1. cubic LaYIn2 [Fm-3m, #225]: r²SCAN real dielectric function ε_1(633 nm) -6.6, imaginary dielectric function ε_2(633 nm) 24
2. monoclinic ordered Sc3PTe1.5Se0.5 [C2/m, #12]: r²SCAN plasma frequency 2.38 eV, square root of the mean-square Fermi velocity 3.50 ×10⁵ m/s, bulk resistivity × electron mean free path 32.4 ×10⁻¹⁶ Ω m², min. plasma freq. 1.61 eV, maximum Drude plasma frequency 3.09 eV, resistivity–mean free path product along the best axis 21.0 ×10⁻¹⁶ Ω m²
3. orthorhombic SnGe2Te2Se [Cmc21, #36]: r2SCAN+rVV10 energy above the convex hull 147 meV/atom, cohesive energy 3.27 eV atom⁻¹, calculated density 4.93 g/cc, energy of formation including the spin-orbit interaction -0.051 eV atom⁻¹
4. LaYGa [Pnma]: r²SCAN magnetisation μ_0M 0.13 T, DOS spin polarization at E_F 68 %